Computed values

Ni3In2Te2 (R-3m) by DFT-r2SCAN => colour CIELAB (L*) 76, colour CIELAB (a*) -2, colour CIELAB (b*) -4, colour CIELAB (C*) 4
CaCuMg6O8 (P4/mmm) by r2SCAN+U => colour CIELAB (L*) 33, colour CIELAB (a*) 0.00, colour CIELAB (b*) -4, colour CIELAB (C*) 4
SrLa2Mn2O7 (I4/mmm) by r2SCAN+U => colour CIELAB (L*) 37, colour CIELAB (a*) 12, colour CIELAB (b*) 2, colour CIELAB (C*) 12
Pd5CuAg2 (I4/mmm) by DFT-r2SCAN => colour CIELAB (L*) 82, colour CIELAB (a*) 1, colour CIELAB (b*) 6, colour CIELAB (C*) 6
IrSn2 (Cmce) by DFT-r2SCAN => colour CIELAB (L*) 70, colour CIELAB (a*) 1, colour CIELAB (b*) -5, colour CIELAB (C*) 5
SrNiC (P4/nmm) by r2SCAN+rVV10 => colour CIELAB (L*) 74, colour CIELAB (a*) 8, colour CIELAB (b*) 10, colour CIELAB (C*) 13
LaYZnAl (F-43m) by DFT-r2SCAN => colour CIELAB (L*) 80, colour CIELAB (a*) 1, colour CIELAB (b*) -4, colour CIELAB (C*) 4
La4Ni2Au5 (P2/m) by DFT-r2SCAN => colour CIELAB (L*) 76, colour CIELAB (a*) 0.00, colour CIELAB (b*) 2, colour CIELAB (C*) 2
YPd6P4 (P-6m2) by DFT-r2SCAN => colour CIELAB (L*) 72, colour CIELAB (a*) 3, colour CIELAB (b*) 7, colour CIELAB (C*) 8
PtSi (P6_3/mmc) by DFT-r2SCAN => colour CIELAB (L*) 76, colour CIELAB (a*) -2, colour CIELAB (b*) -1, colour CIELAB (C*) 2
BaPt2Sb2 (C2/m) by r2SCAN+rVV10 => colour CIELAB (L*) 71, colour CIELAB (a*) 2, colour CIELAB (b*) 8, colour CIELAB (C*) 8
La4Ni2N (C2/m) by DFT-r2SCAN => colour CIELAB (L*) 76, colour CIELAB (a*) -1, colour CIELAB (b*) 3, colour CIELAB (C*) 4
La2NiPt3Sb4 (P-4m2) by DFT-r2SCAN => colour CIELAB (L*) 76, colour CIELAB (a*) 0.00, colour CIELAB (b*) 5, colour CIELAB (C*) 5
Ba2LaRh9 (R-3m) by DFT-r2SCAN => colour CIELAB (L*) 82, colour CIELAB (a*) -1, colour CIELAB (b*) 5, colour CIELAB (C*) 5
InSn2Bi (Fm-3m) by r2SCAN+rVV10 => colour CIELAB (L*) 91, colour CIELAB (a*) 1, colour CIELAB (b*) -5, colour CIELAB (C*) 5
CaCo2P2 (I4/mmm) by DFT-r2SCAN => colour CIELAB (L*) 73, colour CIELAB (a*) -1, colour CIELAB (b*) 5, colour CIELAB (C*) 5